Calculated properties

Formula & Space group & System & Theory & Remark & Result \\
\hline
Br$_{4}$RaSr & R$\bar{3}$m & +3% (0001) biaxial strain, out-of-plane dimension fixed & HSE06+BSE & - & BSE refractive index at 589 nm 1.938 \\
AlCu$_{4}$ScTiZn & P4/mmm & - & GGA-PBEsol & - & electrical resistivity at 300 K 19.4 μΩ·cm \\
N$_{5}$P$_{3}$Pt$_{4}$ & R3 & - & GGA-PBEsol & - & transverse sound velocity v$_{t}$ of the polycrystalline aggregate 3.380 km/s; Debye temperature from elastic constants 495.3 K \\
Ag$_{3}$LaLuSc & I4/mmm & - & r²SCAN+SOC & - & density of states within about 0.4 eV of the Fermi energy 0.824 states/eV per atom \\
Al$_{2}$LiNi & Fm$\bar{3}$m & - & MS0 & - & computed E$_{gap}$ 0.00 eV \\
BaOPbSb$_{2}$Sr$_{2}$ & I4mm & - & GGA-PBEsol & doubtful & hole conductivity effective mass (directional harmonic mean) 0.241 mₑ \\
SiS$_{2}$ (silicon disulfide) & C222$_{1}$ & - & GW (G0W0 from PBEsol) & - & computed smallest valence-to-conduction band gap at the same k-point 4.087 eV \\
Cd$_{2}$PbSe$_{4}$Zn & Pm & - & HSE & without LO-TO splitting & highest phonon wavenumber at q = 0 (without LO–TO splitting) 208 cm^-1 \\
Al$_{2}$LaPt$_{2}$Sc & P$\bar{3}$m1 & at a pressure of 8 GPa & r²SCAN & - & atomic volume 18.9 Å3/atom \\
BrLa$_{3}$O$_{4}$ & P4/mmm & - & SG4 & doubtful & hole conductivity effective mass (directional harmonic mean) 1.978 mₑ \\
Al$_{2}$S$_{2}$Se$_{2}$Zn & P2 & - & PET-OMat-S (machine-learned potential) & - & transverse sound velocity v$_{t}$ of the polycrystalline aggregate 2.881 km/s; Debye temperature from elastic constants 335.8 K \\
As$_{4}$Hf$_{3}$Ir$_{4}$Zr & P$\bar{4}$3m & - & GGA-PBEsol & - & atomic volume 18.8 Å3/atom \\